Compound	Symmetry	Theory	Formation energy [eV/atom]
BeMgCd2Te4	P-42m	DFT-PBEsol	-0.45